DFT results

[DFT-r2SCAN] coincidence interface of RuAl(110) with Al-terminated α-Al2O3(0001), surface cell ratio 8:5, misorientation 0°, ε1 = 2.3% and ε2 = 0.3% in Al2O3 (remark: not checked against measurements; an idealized interface; a lower structure may exist; the conductor's atoms have changed the termination; the interface was relaxed in a higher electronic state; its electronic or magnetic state is unsure): work of cleavage in RuAl, interfacial layer retained at the interface = 4.31 J m⁻²